Calculated properties

Crystal, Theory, Ev(SiGe) - Ev(GeSe) [eV], Ec(SiGe) - Ec(GeSe) [eV]
F-43m SiGe(110) on Pnma GeSe(001), r2SCAN+rVV10 with HSE06 band edges, 0.28, -0.04